Simulation summary

r²SCAN run on double perovskite lanthanum zinc titanate, (010) facet, 11.2 Å film finished: surface formation energy = 1.15 J m-2
HSE run on orthorhombic strontium stannate in Pnma finished: calculated largest gap near EF = 3.554 eV, calculated gap between the highest occupied and lowest unoccupied levels = 3.554 eV; vs measured: band gap 4.0 eV (approximate value)
HSE run on SrCa5Zn6 in C2/m finished: density of electronic states g(E) within roughly 0.4 eV on either side of the Fermi level = 0.535 states/eV per atom
r2SCAN+rVV10 run on Ti3MoCo2 in P4/mmm, (101) facet, 5.7 Å film finished: density of electronic states g(E) within roughly 0.2 eV on either side of the Fermi level = 1.084 states/eV per atom
PBEsol0 run on magnesium orthogermanate (Mg2GeO4) in P-3m1 finished: calculated bandgap = 6.25 eV; vs measured: Mg2GeO4 (spinel, Fd-3m): optical gap 5.1 eV (film, spectroscopic ellipsometry)
GGA-PBEsol run on spinel sodium tungstate, neutral sodium-on-tungsten antisite defect, 28-atom cell, from the pure elements (remark: doubtful: the cell, or its vacuum, may be too small for this result) finished: E_form = 14.62 eV
HSE run on BaMnAl3 in Pm-3m finished: V/N = 21.0 Å3/atom
GGA-PBEsol run on AuSn4Sb3 in Pmn21 finished: wavenumber of the lowest-lying optical phonon at the Brillouin zone centre (negative if imaginary) = 19.49 1/cm
GGA-PBEsol run on Co2AsO4Cl in P21/m, silicon incorporated on the arsenic sublattice, 1 in 4 finished: calculated gap between the highest occupied and lowest unoccupied levels = 0.000 eV
Hartree-Fock run on Ag3TaSe2Te2 in Cmm2, neutral selenium-on-silver antisite defect (site 1 of 2), 32-atom cell finished: calculated gap between the highest occupied and lowest unoccupied levels = 5.217 eV
GGA-PBEsol run on CrCoGe in P63/mmc, arsenic incorporated on the germanium sublattice, 1 in 12 finished: substitutional energy = 0.01 eV
SevenNet-0 (machine-learned potential) run on Cu4In in C2/c, magnesium incorporated on the indium sublattice, 1 in 6 finished: substitutional energy = -0.23 eV
r²SCAN run on Cd2P3I in C2/c, bromine incorporated on the iodine sublattice, 1 in 6 finished: substitutional energy = -0.49 eV
rigid-ion Morse (force field) run on Li2BaGeO4 in I-42m finished: wavenumber of the lowest-lying optical phonon at the Brillouin zone centre (negative if imaginary) = 130.4 1/cm
SevenNet-l3i5 (machine-learned potential) run on Sr3MgIn in Cmcm, (010) surface, 11.0 Å film finished: surface formation energy = 0.06 J m-2
HSE run on KCl2 in C2/m, (010) surface, 10.8 Å film finished: calculated minimum direct band gap = 3.441 eV
GGA-PBEsol run on Cs3CuF6 in P-1, Cl substituting for F (site 3 of 3), 1 in 18 finished: calculated largest gap near EF = 4.036 eV, calculated gap between the highest occupied and lowest unoccupied levels = 0.912 eV
r²SCAN run on Sc3Pd4Ag in R-3m, neutral palladium monovacancy (next to 3 Ag, 6 Pd and 5 Sc), 32-atom cell finished: density of electronic states g(E) within roughly 0.4 eV on either side of the Fermi level = 0.563 states/eV per atom
HSE run on Cu3Au-type Pt3Sn, chromium incorporated on the tin sublattice, 1 in 8 finished: density of electronic states g(E) within roughly 0.4 eV on either side of the Fermi level = 0.394 states/eV per atom, spin polarization near the Fermi level = 26.74 %, net spin magnetisation per cell = 3.023 μ_B, largest atomic spin magnetic moment = 3.620 μ_B
r²SCAN run on Sr3LiIn2 in P2/m finished: elastic Debye temperature θD = 197.8 K
HSE12s run on HfTa3WC5 in I4mm, (110) facet, 8.9 Å film (remark: doubtful: it includes the strain energy of another functional's geometry) finished: surface formation energy = 1.55 J m-2
TASK run on Mg3SSe2 in Cc, (010) surface, 6.2 Å film finished: CBM depth below vacuum = 1.64 eV
LDA run on Ba2O in P4/nmm finished: density of electronic states g(E) within roughly 0.2 eV on either side of the Fermi level = 0.685 states/eV per atom
HSE run on SnGeBi2Se5 in Cm, (010) facet, 8.7 Å film finished: CBM depth below vacuum = 4.20 eV